Calculated properties

NiAs-type TiSb(10-11) by GGA-PBEsol -> E_surf 1.2 J/m²
Hf1 Mo1 N2(10-12) (No. 194) by r²SCAN -> E_surf 0.6 J/m²